Computed values

gaseous SiOI2, name: diiodooxosilicon by binary-encounter-Bethe (BEB) theory on G0W0 levels//ωB97X-D3(BJ) (remark: not checked against measurements) -> incident electron energy at maximum ionization cross section 63 eV